When polar orthorhombic (Pca21) ZrO2 with Ge on 6.25% of the cation sites and Ce on 6.25% of the cation sites (stress-free, one quasi-random Zr28Ge2Ce2O64 cell, single domain, axis 1 the long one and 3 along the polarization as counted from fluorite) is calculated with DFT-LDA (remark: not checked against measurements), the d33,f piezo coefficient of a clamped thin film (c-axis direction) is -8.56 pm/V.

When Pca2_1 Hf0.5Zr0.5O2:(Al,Ti) with 6.25% Al and 3.12% Ti on the cation sublattice and 1.56% charge-compensating V_O on the O sublattice (stress-free, one quasi-random Zr15Hf14Al2TiO63 cell, single domain, axis 1 the long one and 3 along the polarization as counted from fluorite) is calculated with r2SCAN meta-GGA (remark: not checked against measurements), the d33,f piezo coefficient of a clamped thin film (c-axis direction) is -4.11 pm/V.

We ran DFT (PBEsol) on polar o-Hf0.5Zr0.5O2 co-doped on the cation sublattice with Sc (9.38%) and V (9.38%) (stress-free, one quasi-random Hf13Zr13Sc3V3O64 cell, single domain, axis 1 the long one and 3 along the polarization as counted from fluorite) (remark: not checked against measurements; functionals disagree widely) and found that its d33,f piezo coefficient of a clamped thin film (c-axis direction) is -3.96 pm/V.

When polar orthorhombic (Pca21) ZrO2 with Sn on 6.25% of the cation sites ((111) film at 0% biaxial strain, one quasi-random Zr30Sn2O64 cell, single domain, axis 1 the long one and 3 along the polarization as counted from fluorite) is calculated with DFT-LDA (remark: not checked against measurements), the effective piezoelectric coefficient d33,f of a clamped film along the film normal is -2.06 pm/V.